Simulation summary

ordered ZnS0.75Se0.25 (space group R3m, No. 160), Hg-for-Zn substitution (HgZn) (site 3 of 4), 1 in 16 by r²SCAN -> energy of substitution 1.66 eV